When YLaCl₆ [P6̄, #174] is calculated with HSE03, the calculated minimum vertical band gap is 5.311 eV.
When AlBN2 [Pmma] (at 4.5 GPa) is calculated with GW (G₀W₀@PBE), the calculated minimum vertical band gap is 3.847 eV.